PtSr4O6(11-20) in R-3c by DFT (r2SCAN) → γ_surf 0.92 J/m2